Crystal & System & Theory & Remark & Out-of-plane polar cation-anion offset in cation plane 1 [Å] & Out-of-plane polar cation-anion offset in cation plane 2 [Å] & Out-of-plane polar cation-anion offset in cation plane 3 [Å] & Out-of-plane polar cation-anion offset in cation plane 4 [Å] & Out-of-plane polar cation-anion offset in cation plane 5 [Å] & Out-of-plane polar cation-anion offset in cation plane 6 [Å] \\
\hline
shorted parallel-plate capacitor made of (0001)-oriented WZ Al0.67Sc0.33N and (111)-oriented, titanium-terminated TiN electrodes & 8 cation planes thick, ordered alloy with zigzag chains of the rarer cation, rock-salt TiN strained to fit the film, abrupt single-domain model, polarized from bottom to top, with one added N atom in the top electrode, one per 55 Å², neutral cell, planes counted from the interface that the polarization points away from & r2SCAN+rVV10 & not checked against measurements; the electrode is strained by up to 5.6% & 0.63 & 0.53 & 0.53 & 0.54 & 0.54 & 0.54 \\
short-circuited Mo(110)/Pca2_1-HfO2(001)/Mo(110) heterostructure & 8 cation planes thick, bcc Mo strained to fit the film, abrupt single-domain model, polarization counted from cubic fluorite, with 1 O added for each outermost cation at its top interface, polarized away from the top interface, planes counted from the interface that the polarization points away from & r2SCAN+rVV10 & not checked against measurements & 0.31 & 0.28 & 0.29 & 0.29 & 0.29 & 0.29 \\
a shorted capacitor of wurtzite AlN (0001) between O-ended RuO2(101) electrodes & 8 cation planes thick, rutile RuO2 strained to fit the film, single domain, polarized from bottom to top, with one N moved from the film's outermost layer into the electrode at the top interface, one per 50 Å², neutral cell, planes counted from the interface that the polarization points away from & r2SCAN+rVV10 & not checked against measurements; an electrode reconstructed & 1.12 & 0.55 & 0.56 & 0.56 & 0.56 & 0.56 \\